Simulation summary

crystal & space group & method & magnetic moment [μB per atom] \\
\hline
Sr4Ga10Ge13 (strontium gallium germanide) & I-43m, No. 217 & r2SCAN meta-GGA & 0.00 \\
BaHfP2 & R-3m & HSE06 hybrid DFT & 0.00 \\
Y2Ni2O7 (yttrium nickel oxide) & Fd-3m, No. 227 & r2SCAN+U & 0.00 \\
Li2SrSiTe4 & P3121 & r2SCAN+rVV10 & 0.00 \\
OI-titania & - & HSE06+D3 & 0.00 \\
Zn5SeS4 & I-4m2 & r2SCAN meta-GGA & 0.00 \\
HfPtSi (hafnium platinum silicide) & F-43m, No. 216 & r2SCAN meta-GGA & 0.00 \\
Hf4Ni4Ga2SbAs & I-4 & r2SCAN meta-GGA & 0.00 \\
Ni3Sn & P63/mmc & OFR2 & 0.00 \\
Be2GeS4 & I-42m, No. 121 & r2SCANh & 0.00 \\
Nb3CAs & Cmcm & DFT (PBEsol) & 0.00 \\
LaNbO4 & Cmc21 & r2SCAN meta-GGA & 0.00 \\
ordered W0.5Mo0.5 & Fd-3m, No. 227 & r2SCAN meta-GGA & 0.00 \\
Sc3NbN4 (scandium niobium nitride) & Pm-3m, No. 221 & DFT (PBEsol) & 0.00 \\
WFe2B2 (tungsten iron boride) & P4/mbm, No. 127 & r2SCAN meta-GGA & 0.73 \\
BeGa2SnAs4 (beryllium gallium tin arsenide) & I-42m, No. 121 & r2SCAN meta-GGA & 0.00 \\